Simulation summary

Calculations on Ba2SnS4 in P21/c (at 300 K) with r2SCAN+rVV10 yield a κ_L along a in a single 100 nm grain of 0.51 W m-1 K-1, a grain-interior phonon thermal conductivity parallel to b at 100 nm grain size of 0.48 W m-1 K-1 and a κ_L ∥ c (within one 100 nm grain) of 0.53 W m-1 K-1.